Calculated properties

r2SCAN run on Ir9HgSn8Bi2 (space group P-3m1) finished: formation energy = -0.2 eV atom⁻¹
r2SCAN+D4 run on Zr2N2Te (space group P2_1/m) finished: net spin moment = 0.0 μB/atom
r2SCANh run on CuSeO4 (space group P-1) finished: net spin moment = 0.0 μB/atom
r2SCAN run on MgAl2SnP4 (space group I-4) finished: G-modulus = 40 GPa, E = 101 GPa
the study of doping limits (r2SCAN, against HSE06's band edges) run on Ba2Y2O5 (space group C2/m) finished: p-type doping limit above the VBM = 0.85 eV
r2SCAN run on GaAsO4 (space group P-42_1m) finished: G-modulus = 125 GPa, E = 317 GPa
r2SCAN run on ZrNTe (space group R-3m), (0001) surface plane finished: surface energy σ = 0.0 J/m2
r2SCAN run on Tc6CoIr3 (space group P2_1/m), neutral V_Co center, cobalt-rich environment finished: ΔE_f = 2.4 eV
a fit to the RPA's screening (on r2SCAN's bands) run on Na3La(O2)3 (space group P1) finished: reciprocal screening length = 1.36 Å⁻¹
r2SCAN run on Na2Th8(CN2)5N8 (space group R-3m) finished: V/N = 16 Å³/atom
r2SCAN run on BaHfSi3O9 (space group P-6c2) (remark: with most of the surface rearranged) finished: formation energy of a 5 nm nanoparticle = -3.149 eV atom⁻¹
r2SCAN run on Ba2PdSi (space group R3m) finished: net spin moment = 0.0 μB/atom